Simulation summary

Within DFT-LDA, ordered Sn₀.₄Ge₀.₆ (C2/m) is found to have a D(E) averaged from about 0.4 eV below to about 0.4 eV above EF of 0.131 states/eV per atom.

TiSn2 (Fddd) was studied in N12, where its D(E) averaged from about 0.4 eV below to about 0.4 eV above EF equals 0.766 states/eV per atom.

Within DFT-LDA, a neutral titanium vacancy (VTi) (8-fold site) in Ti₅P₃ (P6₃/mcm) (simulation box of 32 atoms) is found to have a D(E) averaged from about 0.4 eV below to about 0.4 eV above EF of 0.866 states/eV per atom.

Within HSE06 hybrid DFT, Mg₂Au₉Zn (P4/mmm) (remark: doubtful) is found to have a D(E) averaged from about 0.4 eV below to about 0.4 eV above EF of 0.227 states/eV per atom.

Nitrogen substituting for oxygen (NO) (next to 2 Sb) in Ba₃AlSb₂O₉ (P3̄m1) (1 out of 18) was studied in r2SCAN meta-GGA, where its D(E) averaged from about 0.4 eV below to about 0.4 eV above EF equals 0.039 states/eV per atom.

Within r2SCAN meta-GGA, yttrium substituting for calcium (YCa) in ordered Ba₀.₅Ca₀.₅ (R3̄m) (1 out of 16) is found to have a D(E) averaged from about 0.4 eV below to about 0.4 eV above EF of 1.442 states/eV per atom.

Within DFT (PBEsol), nickel substituting for niobium (NiNb) in NbS (P3m1) (1 out of 18) is found to have a D(E) averaged from about 0.4 eV below to about 0.4 eV above EF of 0.527 states/eV per atom.

Within optB86b-vdW, ordered W₀.₈₇₅Mo₀.₁₂₅ (R3̄m) is found to have a D(E) averaged from about 0.4 eV below to about 0.4 eV above EF of 0.568 states/eV per atom.

Within r2SCAN meta-GGA, YPd₅Ga (P4/mmm) is found to have a D(E) averaged from about 0.4 eV below to about 0.4 eV above EF of 0.361 states/eV per atom.

Ag₄Cu₃ (R3m) was studied in r2SCAN meta-GGA, where its D(E) averaged from about 0.4 eV below to about 0.4 eV above EF equals 0.258 states/eV per atom.

A neutral silicon self-interstitial (Siᵢ) in Sc₂SiS (Cmcm) (simulation box of 32 atoms) was studied in DFT (PBEsol), where its D(E) averaged from about 0.4 eV below to about 0.4 eV above EF equals 0.501 states/eV per atom.

Within rev-vdW-DF2, germanium substituting for palladium (GePd) in δ-Pd₂Al₃ (with 8.33% germanium) is found to have a D(E) averaged from about 0.4 eV below to about 0.4 eV above EF of 0.212 states/eV per atom.

HfCrCo (Amm2) was studied in r2SCAN+rVV10, where its D(E) averaged from about 0.4 eV below to about 0.4 eV above EF equals 1.017 states/eV per atom.

Nb₃V₈Ru (R3m) was studied in HSE06 hybrid DFT, where its D(E) averaged from about 0.4 eV below to about 0.4 eV above EF equals 0.477 states/eV per atom.

Within r2SCAN meta-GGA, a neutral palladium vacancy (VPd) (site 1 of 4) in Pd₉AuSn₂ (P4/mmm) (simulation box of 24 atoms) is found to have a D(E) averaged from about 0.4 eV below to about 0.4 eV above EF of 0.673 states/eV per atom.

C54 TiSi₂ was studied in SCAN+rVV10, where its D(E) averaged from about 0.4 eV below to about 0.4 eV above EF equals 0.349 states/eV per atom.

AuNbS3 (P21/m) was studied in rVV10 (remark: doubtful: the average over energy may be far from the value at the Fermi level itself, and can even change the other way), where its D(E) averaged from about 0.4 eV below to about 0.4 eV above EF equals 0.141 states/eV per atom.

Within DFT (PBEsol), a neutral Co vacancy (next to 12 Co) in Co3Zn (P4/mmm) (32-atom cell) is found to have a D(E) averaged from about 0.4 eV below to about 0.4 eV above EF of 1.072 states/eV per atom, a spin polarisation in the vicinity of the Fermi level of -59.64 %, a net magnetic moment of the simulation cell (spin only) of 34.25 Bohr magnetons and a largest local magnetic moment (spin contribution) of 1.716 Bohr magnetons.

Within BLYP, Ta (Im3̄m) is found to have a D(E) averaged from about 0.4 eV below to about 0.4 eV above EF of 1.450 states/eV per atom.

Within r2SCAN meta-GGA, gallium substituting for cobalt (GaCo) (site 4 of 4) in Co₇Cu (R3̄m) (with 3.57% gallium) is found to have a D(E) averaged from about 0.4 eV below to about 0.4 eV above EF of 0.736 states/eV per atom, a spin polarisation in the vicinity of the Fermi level of -64.88 %, a net magnetic moment of the simulation cell (spin only) of 48.72 Bohr magnetons and a largest local magnetic moment (spin contribution) of 1.926 Bohr magnetons.

Within HSE06 hybrid DFT, a neutral tin vacancy (VSn) (site 2 of 3) in La₂Ag₃CuSn₄ (P4̄m2) (simulation box of 30 atoms) is found to have a D(E) averaged from about 0.4 eV below to about 0.4 eV above EF of 0.345 states/eV per atom.

Within DFT-LDA, neutral calcium on the barium site (CaBa) in BaCaGa (P4/nmm) (simulation box of 24 atoms) is found to have a D(E) averaged from about 0.4 eV below to about 0.4 eV above EF of 1.211 states/eV per atom.

Within DFT-LDA, 211 MAX phase V₂AlC is found to have a D(E) averaged from about 0.4 eV below to about 0.4 eV above EF of 0.550 states/eV per atom.

Within HSE06+D3(BJ), a neutral Ta-on-Zr antisite in ZrTaSeTe3 (P3m1) (24-atom cell) is found to have a D(E) averaged from about 0.4 eV below to about 0.4 eV above EF of 0.403 states/eV per atom.

A neutral ytterbium vacancy (VYb) in spinel Yb₂MnS₄ (simulation box of 28 atoms) was studied in mTASK (remark: 4f moments left out), where its D(E) averaged from about 0.4 eV below to about 0.4 eV above EF equals 0.241 states/eV per atom, its spin polarisation in the vicinity of the Fermi level equals 99.82 %, its net magnetic moment of the simulation cell (spin only) equals 17 Bohr magnetons and its largest local magnetic moment (spin contribution) equals 4.446 Bohr magnetons.

Within r2SCAN+SOC, bismuth substituting for phosphorus (BiP) (next to 3 Nb and 3 Ti) in TiNb₃C₂P₂ (P3m1) (1 out of 8) is found to have a D(E) averaged from about 0.4 eV below to about 0.4 eV above EF of 0.292 states/eV per atom.

A neutral tellurium vacancy (VTe) in Cu₂Te (C2/m) (simulation box of 24 atoms) was studied in optB88-vdW, where its D(E) averaged from about 0.4 eV below to about 0.4 eV above EF equals 0.283 states/eV per atom.

Within DFT-LDA, molybdenum substituting for niobium (MoNb) in PdNb₂S₆ (C2/m) (1 out of 6) is found to have a D(E) averaged from about 0.4 eV below to about 0.4 eV above EF of 0.207 states/eV per atom.

Within TPSS, a neutral Ru-on-Si antisite (11-fold site) in Ru2Ni5Ge2Si2 (P3m1) (33-atom cell) is found to have a D(E) averaged from about 0.4 eV below to about 0.4 eV above EF of 0.691 states/eV per atom.

Aluminum substituting for gallium (AlGa) in Sr₂RuGa (R3m) (with 14.3% aluminum) was studied in HSE06 hybrid DFT, where its D(E) averaged from about 0.4 eV below to about 0.4 eV above EF equals 0.569 states/eV per atom.

In substituting for Al (site 3 of 3) in RuAl6 (Cmcm) (1 in 24) was studied in HSE06 hybrid DFT, where its D(E) averaged from about 0.4 eV below to about 0.4 eV above EF equals 0.224 states/eV per atom.

Within HSE06 hybrid DFT, Mg substituting for In (site 1 of 6) in In6N3PAs2 (P3m1) (1 in 18) is found to have a D(E) averaged from about 0.4 eV below to about 0.4 eV above EF of 0.119 states/eV per atom.